DFT results

RPBE on rescaled r2SCAN geometries gives the Cu-H pair (Cu on Ru's site and interstitial H) in Ru (P63/mmc) (96-site supercell, 3.28 Å apart, sharing 3 host neighbours, H beside 6 Ru) (remark: not checked against measurements) a binding energy (positive if they attract) of 0.041 eV.
r²SCAN predicts that the substitutional Ru-S pair (both on Mo sites) in Mo (Im$\bar{3}$m) (108 sites, pair separation 3.00 Å, site-to-site distance 2.73 Å, zero shared host neighbours) (remark: this method missed its lab check on indium's pairs in Cu and Ag) has a binding energy (positive if they attract) of 0.375 eV.
r²SCAN predicts that the N-O pair (interstitial N and interstitial O) in Co (Fm-3m) (108-site supercell, 4.30 Å apart, sharing no host neighbours, N beside 6 Co, O beside 6 Co) (remark: not checked against measurements; r2SCAN overstates cobalt's moment) has a binding energy (positive if they attract) of 0.009 eV.